Simulation summary

1. Al2CO (I-42d): G0W0 from r2SCAN minimum vertical band gap from one-shot GW with spin-orbit coupling 3.83 eV, calculated difference between the direct and fundamental band gaps (G0W0+SOC) 0.45 eV
2. SnCaNaBrCl4 (P2_1/c): r2SCAN+rVV10 E_form -1.94 eV/atom
3. CaHgO2 (R-3m), temperature: 300: Boltzmann equation in PET-MAD, on a structure that the potential relaxed and DFT didn't ratio of coherences' conductivity κ_C to total lattice thermal conductivity at room temperature (Boltzmann equation, machine-learned force field) 1.23 %, 4ph share of the total scattering rate of heat-carrying phonons at room temperature (phonon BTE with an ML potential) 7.3 %, Λ at κ_cum/κ_L = 0.5 (MLP-based phonon BTE, 300 K) 34.0 nm, lattice thermal conductivity κ_a at room temperature (Boltzmann transport, ML potential) 11.79 W m-1 K-1, MLIP-BTE κ_l ∥ b at room temperature 11.79 W m-1 K-1, c-axis phonon thermal conductivity κ_ph at room temperature (Boltzmann transport equation, MLFF) 16.41 W m-1 K-1
4. MgAg2Te2 (Fdd2), (100)-oriented surface: r2SCAN+rVV10 E_vac − E_VBM 5.49 eV
5. NaZnSb (Pbca), (001) surface: r²SCAN E_vac − E_VBM 2.70 eV
6. Na3In2Hf4N8F (P-3m1), (01-16) surface: r²SCAN specific surface energy 1.16 J/m^2
7. ordered Sr1.5Ca0.5MnO4 (P4mm): r2SCAN+U bulk modulus K 142 GPa
8. Ta2B2C (R-3m): linear response in r2SCAN electron-phonon coupling constant λ 0.68